V_In near the Al2O3/In0.5Ga0.5As(001) interface (As-terminated In0.5Ga0.5As), 5.4 Å into the In0.5Ga0.5As from interface 2, the lower As-terminated (001) face of In0.5Ga0.5As against Al2O3, at a site bonded to 4 As
functional: HSE06
remark: one site in one model; a metastable level; the defect moves or rebonds away from this site; this method missed its lab check; includes rebonding
vertical charge transition level above the In0.5Ga0.5As VBM (charge +2 → +3): -0.42 eV
ionic relaxation energy in charge state +3 after a vertical transition from charge state +2: 0.46 eV
mass-weighted structural difference between the equilibrium geometries in charge states +3 and +2: 32.4 amu^½ Å